Formula	Space group	System	Functional	Result
MgAu₂O₄ (magnesium gold oxide)	No. 15	temperature: 300	Boltzmann equation in r2SCAN	mean lattice thermal conductivity in r2SCAN at 300 K 6.14 W/(m K)
La2NI2Br	Ibam	temperature: 300	Boltzmann equation in r2SCAN	mean lattice thermal conductivity in r2SCAN at 300 K 0.79 W/(m K); lattice thermal conductivity in its worst direction at 300 K by the Boltzmann equation in r2SCAN 0.37 W/(m K); ratio of the best direction's lattice thermal conductivity to the worst's at 300 K by the Boltzmann equation in r2SCAN 4.04; mean width of the phonons, as a share of their frequency, at 300 K by the Boltzmann equation in r2SCAN 6.5 %; share of the lattice thermal conductivity that is tunnelling between modes at 300 K by the Boltzmann equation in r2SCAN 23 %